formula; space group; theory; result
Remeika phase Sr3Ir4Sn13; -; DFT (r2SCAN); "average Bader charge of Sr 1.37 e; average Bader charge of Ir -1.38 e; average Bader charge of Sn 0.11 e"
RhPd2Zn5; I4/mmm; DFT (r2SCAN); "average Bader charge of Rh -0.69 e; average Bader charge of Pd -0.46 e; average Bader charge of Zn 0.32 e"
CoPd4Pt5; P4/mmm; DFT (r2SCAN); "average Bader charge of Co 0.65 e; average Bader charge of Pd 0.12 e; average Bader charge of Pt -0.23 e"
Fe3NiIr4; I4/mmm; DFT (r2SCAN); "average Bader charge of Fe 0.79 e; average Bader charge of Ni 0.28 e; average Bader charge of Ir -0.67 e"
La2Ir4GaSi3; P-4m2; DFT (r2SCAN); "average Bader charge of La 1.62 e; average Bader charge of Ir -1.52 e; average Bader charge of Ga 0.50 e; average Bader charge of Si 0.78 e"
Ca2Rh3CuSn4; P-4m2; DFT (r2SCAN); "average Bader charge of Ca 1.45 e; average Bader charge of Rh -1.09 e; average Bader charge of Cu -0.29 e; average Bader charge of Sn 0.16 e"
Y2CoRhO6; P21/c; r²SCAN+U; "average Bader charge of Y 2.24 e; average Bader charge of Co 1.49 e; average Bader charge of Rh 1.31 e; average Bader charge of O -1.21 e"
RbLiHg2F8; P-1; DFT (r2SCAN); "average Bader charge of Rb 0.93 e; average Bader charge of Li 0.93 e; average Bader charge of Hg 1.61 e; average Bader charge of F -0.64 e"
C10H10ClFN2OS; P-1; r²SCAN+rVV10; average Bader charge of F -0.69 e
Pd5Te7; C2/m; DFT (r2SCAN); "average Bader charge of Pd -0.13 e; average Bader charge of Te 0.09 e"
MgInBr3; Pnma; r²SCAN+rVV10; "average Bader charge of Mg 1.71 e; average Bader charge of In 0.74 e; average Bader charge of Br -0.82 e"
Na4RaBr6; Cmcm; r²SCAN+rVV10; "average Bader charge of Na 0.87 e; average Bader charge of Ra 1.59 e; average Bader charge of Br -0.85 e"
Na3Sr7Pt2; Cmmm; DFT (r2SCAN); "average Bader charge of Na 0.41 e; average Bader charge of Sr 0.73 e; average Bader charge of Pt -3.16 e"
CaY2HfO6; R3; DFT (r2SCAN); "average Bader charge of Ca 1.58 e; average Bader charge of Y 2.22 e; average Bader charge of Hf 2.66 e; average Bader charge of O -1.45 e"
La2PdAu2; C2/m; DFT (r2SCAN); "average Bader charge of La 1.56 e; average Bader charge of Pd -0.82 e; average Bader charge of Au -1.15 e"
Sr2CrMoO6; P21/c; r²SCAN+U; "average Bader charge of Sr 1.63 e; average Bader charge of Cr 1.90 e; average Bader charge of Mo 2.62 e; average Bader charge of O -1.30 e"
Rb2U2S5; Cmce; r²SCAN+rVV10; "average Bader charge of Rb 0.81 e; average Bader charge of U 2.09 e; average Bader charge of S -1.16 e"
MgPd6Sb; P4/mmm; DFT (r2SCAN); "average Bader charge of Mg 1.61 e; average Bader charge of Pd -0.39 e; average Bader charge of Sb 0.72 e"
La4AgAl3; P4/mmm; DFT (r2SCAN); "average Bader charge of La 1.12 e; average Bader charge of Ag -1.08 e; average Bader charge of Al -1.13 e"
MgHfPd3; Cm; DFT (r2SCAN); "average Bader charge of Mg 1.57 e; average Bader charge of Hf 1.65 e; average Bader charge of Pd -1.07 e"
Zr2Nb4C3P3; C2/c; DFT (r2SCAN); "average Bader charge of Zr 1.80 e; average Bader charge of Nb 1.56 e; average Bader charge of C -1.93 e; average Bader charge of P -1.35 e"
wurtz-kesterite Li2ZnSnSe4; -; DFT (r2SCAN); "average Bader charge of Li 0.88 e; average Bader charge of Zn 0.84 e; average Bader charge of Sn 1.32 e; average Bader charge of Se -0.98 e"
Sc6P5; C2/m; DFT (r2SCAN); "average Bader charge of Sc 1.56 e; average Bader charge of P -1.86 e"
Zr2NbRu; P4/mmm; DFT (r2SCAN); "average Bader charge of Zr 1.17 e; average Bader charge of Nb -0.68 e; average Bader charge of Ru -1.66 e"
Y7Au2Se2; Imm2; DFT (r2SCAN); "average Bader charge of Y 1.31 e; average Bader charge of Au -2.90 e; average Bader charge of Se -1.69 e"
Ca2CoAuN; P4/mmm; DFT (r2SCAN); "average Bader charge of Ca 1.39 e; average Bader charge of Co 0.15 e; average Bader charge of Au -1.36 e; average Bader charge of N -1.58 e"
Cs2HgUCl6; P21/m; r²SCAN+rVV10; "average Bader charge of Cs 0.88 e; average Bader charge of Hg 0.02 e; average Bader charge of U 2.37 e; average Bader charge of Cl -0.69 e"
Tl2Co(SeO4)2·6H2O; P21/c; r²SCAN+U; "average Bader charge of Tl 0.85 e; average Bader charge of Co 1.49 e; average Bader charge of H 0.64 e; average Bader charge of Se 2.94 e; average Bader charge of O -1.20 e"
La3CuGa3Ge2; P-62m; DFT (r2SCAN); "average Bader charge of La 1.38 e; average Bader charge of Cu -0.55 e; average Bader charge of Ga -0.34 e; average Bader charge of Ge -1.29 e"
LiAgTiF6; P-31c; DFT (r2SCAN); "average Bader charge of Li 0.92 e; average Bader charge of Ag 0.87 e; average Bader charge of Ti 2.53 e; average Bader charge of F -0.72 e"
ScMgPdSn; F-43m; DFT (r2SCAN); "average Bader charge of Sc 1.48 e; average Bader charge of Mg 1.58 e; average Bader charge of Pd -1.56 e; average Bader charge of Sn -1.50 e"
ReH2Br6; P21/c; r²SCAN+rVV10; "average Bader charge of Re 1.45 e; average Bader charge of H 0.28 e; average Bader charge of Br -0.34 e"